Simulation summary

Task: estimate the DFT (r2SCAN) result for Ca2PdRuSn4 in Amm2, #38.
Answer: stiffness matrix element C11 101 GPa, stiffness matrix element C12 77.7 GPa, stiffness matrix element C13 39.7 GPa, stiffness matrix element C22 135 GPa, stiffness matrix element C23 42.6 GPa and stiffness matrix element C33 104 GPa

Task: estimate the r2SCAN+rVV10 result for rock-salt cesium bromide.
Answer: stiffness matrix element C11 35.3 GPa, stiffness matrix element C12 3.2 GPa and stiffness matrix element C44 2.2 GPa

Task: estimate the r2SCAN+U result for NiNb2O6 (nickel niobate) in P1, #1.
Answer: stiffness matrix element C45 15.4 GPa, stiffness matrix element C46 -11.4 GPa and stiffness matrix element C56 -2.5 GPa

Task: estimate the DFT (r2SCAN) result for Ni3TeSe in P21/m.
Answer: stiffness matrix element C44 37.5 GPa, stiffness matrix element C55 42.3 GPa, stiffness matrix element C66 34.9 GPa, stiffness matrix element C15 -2.8 GPa, stiffness matrix element C25 -7.8 GPa and stiffness matrix element C35 -0.6 GPa

Q: What does r2SCAN+rVV10 give for As2SeTe3Y6 in C2/m, #12?
A: The stiffness matrix element C11 is 170 GPa, the stiffness matrix element C12 is 22.3 GPa, the stiffness matrix element C13 is 31.1 GPa, the stiffness matrix element C22 is 134 GPa, the stiffness matrix element C23 is 67.8 GPa and the stiffness matrix element C33 is 124 GPa.

Task: estimate the DFT (r2SCAN) result for LaPRu2 in Cmcm, #63.
Answer: stiffness matrix element C44 65.9 GPa, stiffness matrix element C55 92.1 GPa and stiffness matrix element C66 50.3 GPa

Task: estimate the r2SCAN+U result for inverse weberite MnGaF5·2H2O.
Answer: stiffness matrix element C11 149 GPa, stiffness matrix element C12 58.7 GPa, stiffness matrix element C13 44.7 GPa, stiffness matrix element C22 86.1 GPa, stiffness matrix element C23 39.1 GPa and stiffness matrix element C33 73.3 GPa

Task: estimate the r2SCAN+rVV10 result for MoO3 (molybdenum trioxide) in Pc, #7.
Answer: stiffness matrix element C11 77.0 GPa, stiffness matrix element C12 11.0 GPa, stiffness matrix element C13 52.0 GPa, stiffness matrix element C22 76.3 GPa, stiffness matrix element C23 0.6 GPa and stiffness matrix element C33 109 GPa

Q: What does DFT (r2SCAN) give for Ba2AuIn3 in Cm?
A: The stiffness matrix element C11 is 54.9 GPa, the stiffness matrix element C12 is 29.6 GPa, the stiffness matrix element C13 is 18.5 GPa, the stiffness matrix element C22 is 70.9 GPa, the stiffness matrix element C23 is 27.5 GPa and the stiffness matrix element C33 is 59.9 GPa.

Task: estimate the DFT (r2SCAN) result for Na6P4Pb3S16 in R3m, #160.
Answer: stiffness matrix element C11 46.5 GPa, stiffness matrix element C12 17.6 GPa, stiffness matrix element C13 13.7 GPa, stiffness matrix element C33 41.3 GPa, stiffness matrix element C44 13.5 GPa and stiffness matrix element C14 -1.9 GPa

Q: What does DFT (r2SCAN) give for VZn5 in Cmmm, #65?
A: The stiffness matrix element C11 is 166 GPa, the stiffness matrix element C12 is 93.6 GPa, the stiffness matrix element C13 is 44.4 GPa, the stiffness matrix element C22 is 129 GPa, the stiffness matrix element C23 is 77.2 GPa and the stiffness matrix element C33 is 174 GPa.

Q: What does r2SCAN+rVV10 give for LaPdScTe3 in P21/m?
A: The stiffness matrix element C44 is 28.1 GPa, the stiffness matrix element C55 is 15.9 GPa, the stiffness matrix element C66 is 44.8 GPa, the stiffness matrix element C15 is -8.8 GPa, the stiffness matrix element C25 is -5.5 GPa and the stiffness matrix element C35 is 0.0 GPa.

Task: estimate the DFT (r2SCAN) result for Ag2W2O7 (silver ditungstate) in P-1, #2.
Answer: stiffness matrix element C11 165 GPa, stiffness matrix element C12 39.6 GPa, stiffness matrix element C13 62.6 GPa, stiffness matrix element C22 75.0 GPa, stiffness matrix element C23 60.4 GPa and stiffness matrix element C33 115 GPa

Q: What does DFT (r2SCAN) give for AuMg3Zn8 in R3m, #160?
A: The stiffness matrix element C11 is 147 GPa, the stiffness matrix element C12 is 62.4 GPa, the stiffness matrix element C13 is 47.4 GPa, the stiffness matrix element C33 is 159 GPa, the stiffness matrix element C44 is 35.8 GPa and the stiffness matrix element C14 is -10.8 GPa.

Q: What does DFT (r2SCAN) give for SrRh4As2 in P42/mnm?
A: The stiffness matrix element C11 is 216 GPa, the stiffness matrix element C12 is 137 GPa, the stiffness matrix element C13 is 122 GPa, the stiffness matrix element C33 is 266 GPa, the stiffness matrix element C44 is 65.8 GPa and the stiffness matrix element C66 is 97.1 GPa.

Q: What does DFT (r2SCAN) give for Sc2Se4Zn spinel?
A: The stiffness matrix element C11 is 97.7 GPa, the stiffness matrix element C12 is 54.0 GPa and the stiffness matrix element C44 is 36.7 GPa.